Computed values

solid CH3NOSi (SMILES O=C=N[SiH3]), crystal of discrete molecules packed in Pnma, primitive cell of 4 f.u.
functional: PBE0-D4//rev-vdW-DF2
remark: the same calculation in rev-vdW-DF2 missed its lab check on differences between like compounds
vibrationless sublimation energy Δ_subE at 0 K: 46.6 kJ mol⁻¹
sublimation enthalpy ΔH_sub at 298 K: 40.5 kJ mol⁻¹
D4 term of the sublimation energy excluding zero-point and thermal effects: 42.0 kJ mol⁻¹